Computed values

adsorbate-free monoclinic WO3(001) surface, ordered monolayer of the phosphonic acid C12H24F3O3P (R-PO(OH)2 → RPO3H* + H*, R = 12,12,12-trifluorododecyl, H* on a surface anion), 1.84 molecules/nm², 1 per cell; BEEF-vdW on rev-vdW-DF2 geometries (remark: not checked against measurements; protons moved, so the layer isn't quite the equation's product); energy of reaction per attached molecule starting from the unfunctionalised substrate and the gas (negative if downhill): -2.38 eV
bare (0001) surface of α-Al2O3, ordered monolayer of the phosphonic acid C11H25O3P (R-PO(OH)2 → RPO3H* + H*, R = undecyl, H* on a surface anion), 2.56 molecules/nm², 1 per cell; rev-vdW-DF2 (remark: not checked against measurements; protons moved, so the layer isn't quite the equation's product; includes a rearrangement of the surface); energy of reaction per attached molecule starting from the unfunctionalised substrate and the gas (negative if downhill): -5.02 eV; grafting energy per unit area from the vapour onto the ungrafted surface (negative = favourable): -12.8 eV/nm²
adsorbate-free monoclinic HfO2(001) surface, ordered monolayer of the carboxylic acid C5H10O2 (R-COOH → RCOO* + H*, R = butyl, H* on a surface anion), 2.53 molecules/nm², 2 per cell; rev-vdW-DF2 (remark: not checked against measurements; includes a rearrangement of the surface); energy of reaction per attached molecule starting from the unfunctionalised substrate and the gas (negative if downhill): -2.89 eV; grafting energy per unit area from the vapour onto the ungrafted surface (negative = favourable): -7.3 eV/nm²
pristine Ru(0001), ordered monolayer of the phosphonic acid C8H19O3P (R-PO(OH)2 → RPO3H* + ½ H2, R = octyl), 4.54 molecules/nm², 2 per cell; r²SCAN+rVV10 on rev-vdW-DF2 geometries (remark: not checked against measurements); energy of reaction per attached molecule starting from the unfunctionalised substrate and the gas (negative if downhill): -3.02 eV; work function of the bare surface: 5.16 eV
bare monoclinic ZrO2(-111), ordered monolayer of the phosphonic acid C2H7O3P (R-PO(OH)2 → RPO3H* + H*, R = ethyl, H* on a surface anion), 4.51 molecules per nm², 2 per cell; rev-vdW-DF2 (remark: not checked against measurements; a proton has passed between the heads, so the equation gives their average form); energy of reaction per attached molecule starting from the unfunctionalised substrate and the gas (negative if downhill): -2.74 eV; grafting energy per unit area from the vapour onto the ungrafted surface (negative = favourable): -12.4 eV/nm²
pristine Mo(110), ordered monolayer of the thiol C4H10S (R-SH → RS* + ½ H2, R = butyl), 4.77 molecules/nm², 1 per cell; r²SCAN+rVV10 on rev-vdW-DF2 geometries (remark: not checked against measurements); energy of reaction per attached molecule starting from the unfunctionalised substrate and the gas (negative if downhill): -2.87 eV; work function of the bare surface: 4.76 eV
pristine Cu(111), ordered monolayer of the thiol C12H23F3S (R-SH → RS* + ½ H2, R = 12,12,12-trifluorododecyl), 3.64 molecules/nm², 1 per cell; rev-vdW-DF2 (remark: not checked against measurements; without the metal adatoms that real thiolates bind); energy of reaction per attached molecule starting from the unfunctionalised substrate and the gas (negative if downhill): -2.10 eV; grafting energy per unit area from the vapour onto the ungrafted surface (negative = favourable): -7.7 eV/nm²
Si(111) with every atop Si site capped by one H atom, ordered monolayer of the alkyne C20H38 (Si-H* + R-C≡CH → Si-CH=CHR*, R = octadecyl), 3.13 molecules/nm², 2 per cell; rev-vdW-DF2 (remark: not checked against measurements); energy of reaction per attached molecule starting from the unfunctionalised substrate and the gas (negative if downhill): -3.42 eV; grafting energy per unit area from the vapour onto the ungrafted surface (negative = favourable): -10.7 eV/nm²
pristine W(110), ordered monolayer of the carboxylic acid C13H10O2 (R-COOH → RCOO* + ½ H2, R = biphenyl-4-yl), 4.04 molecules/nm², 2 per cell; rev-vdW-DF2 (remark: not checked against measurements); energy of reaction per attached molecule starting from the unfunctionalised substrate and the gas (negative if downhill): -2.79 eV; grafting energy per unit area from the vapour onto the ungrafted surface (negative = favourable): -11.3 eV/nm²; work function of the bare surface: 5.07 eV
pristine Co(0001), ordered monolayer of the sulfonic acid C12H26O3S (R-SO3H → RSO3* + ½ H2, R = dodecyl), 4.76 molecules/nm², 1 per cell; rev-vdW-DF2 (remark: not checked against measurements); energy of reaction per attached molecule starting from the unfunctionalised substrate and the gas (negative if downhill): -2.19 eV; grafting energy per unit area from the vapour onto the ungrafted surface (negative = favourable): -10.4 eV/nm²; work function of the bare surface: 5.23 eV
α-cristobalite SiO2(101) with 4.9 single silanols per nm², ordered monolayer of the silanetriol C12H25F3O3Si (O-H* + R-Si(OH)3 → O-Si(OH)2R* + H2O, R = 12,12,12-trifluorododecyl), 2.45 molecules per nm², 1 per cell; r²SCAN+rVV10 on rev-vdW-DF2 geometries (remark: not checked against measurements; the silanes aren't cross-linked); energy of reaction per attached molecule starting from the unfunctionalised substrate and the gas (negative if downhill): -1.64 eV
bare Ag(111), ordered monolayer of the thiol C12H10S (R-SH → RS* + ½ H2, R = biphenyl-4-yl), 4.63 molecules per nm², 2 per cell; rev-vdW-DF2 (remark: not checked against measurements; without the metal adatoms that real thiolates bind); energy of reaction per attached molecule starting from the unfunctionalised substrate and the gas (negative if downhill): -1.33 eV; grafting energy per unit area from the vapour onto the ungrafted surface (negative = favourable): -6.2 eV/nm²
clean (100) facet of TiN, ordered monolayer of the phosphonic acid C6H7O3P (R-PO(OH)2 → RPO3* + H2, R = phenyl), 3.2 molecules/nm², 2 per cell; r²SCAN+rVV10 on rev-vdW-DF2 geometries (remark: not checked against measurements); energy of reaction per attached molecule starting from the unfunctionalised substrate and the gas (negative if downhill): -3.76 eV; work function of the bare surface: 2.79 eV
clean (111) facet of Cu2O, ordered monolayer of the carboxylic acid C12H22O2 (R-COOH → RCOO* + H*, R = undec-10-enyl, H* on a surface anion), 3.23 molecules/nm², 1 per cell; rev-vdW-DF2 (remark: not checked against measurements; a non-stoichiometric surface may be more stable; protons moved, so the layer isn't quite the equation's product; includes a rearrangement of the surface); energy of reaction per attached molecule starting from the unfunctionalised substrate and the gas (negative if downhill): -2.29 eV; grafting energy per unit area from the vapour onto the ungrafted surface (negative = favourable): -7.4 eV/nm²
bare anatase TiO2(101), ordered monolayer of the phosphonic acid C2H7O3P (R-PO(OH)2 → RPO3H* + H*, R = ethyl, H* on a surface anion), 3.45 molecules per nm², 2 per cell; optB88-vdW on rev-vdW-DF2 geometries (remark: not checked against measurements); energy of reaction per attached molecule starting from the unfunctionalised substrate and the gas (negative if downhill): -2.50 eV
(0001) surface of β-Si3N4 with OH and NH coverages of 6.0 and 6.0 nm⁻², ordered monolayer of the aminosilane C22H49NSi (O-H* + R-SiMe2(NMe2) → O-SiMe2R* + HNMe2, R = octadecyl), 2 molecules/nm², 1 per cell; optB88-vdW on rev-vdW-DF2 geometries (remark: not checked against measurements); energy of reaction per attached molecule starting from the unfunctionalised substrate and the gas (negative if downhill): -2.85 eV
pristine Ta(110), ordered monolayer of the thiol C2H6S (R-SH → RS* + ½ H2, R = ethyl), 3.72 molecules/nm², 2 per cell; BEEF-vdW on rev-vdW-DF2 geometries (remark: not checked against measurements); energy of reaction per attached molecule starting from the unfunctionalised substrate and the gas (negative if downhill): -2.65 eV; work function of the bare surface: 5.01 eV
pristine Au(111), ordered monolayer of the phosphonic acid C4H11O3P (R-PO(OH)2 → RPO3H* + ½ H2, R = butyl), 3.43 molecules/nm², 1 per cell; BEEF-vdW on rev-vdW-DF2 geometries (remark: not checked against measurements; without the herringbone reconstruction); energy of reaction per attached molecule starting from the unfunctionalised substrate and the gas (negative if downhill): -0.23 eV; work function of the bare surface: 5.35 eV